{"formula": "Sr2MgAs2", "sg": "Cmc21", "case": "O replacing As, site 4a: 0 0.17 0.73", "xc": "r2SCAN+rVV10 with HSE06 band edges", "no. of unpaired electrons for defect charge +1": 0.00, "no. of unpaired electrons for defect charge 0": 1, "no. of unpaired electrons for defect charge -1": 0.00}
{"formula": "CaMgSi2O6", "sg": "C2/c", "case": "N replacing O, Wyckoff site 8f, x = 0.15, y = 0.49, z = 0.43", "xc": "r2SCAN with HSE06 band edges", "no. of unpaired electrons for defect charge +1": 2, "no. of unpaired electrons for defect charge 0": 1, "no. of unpaired electrons for defect charge -1": 0.00}